formula & functional & minimum adsorbate–surface Ru–Al distance [Å] & nearest-neighbour distance from adsorbate Ru to surface Ru [Å] & minimum adsorbate–surface C–Ru distance [Å] & minimum adsorbate–surface C–Al distance [Å] & minimum adsorbate–surface O–Ru distance [Å] & minimum adsorbate–surface Cl–Ru distance [Å] \\
\hline
RuCl2(CO) on the mixed aluminum/ruthenium-terminated RuAl (110) surface & rev-vdW-DF2 & 2.40 & 2.75 & 2.04 & 2.34 & 2.27 & 2.44 \\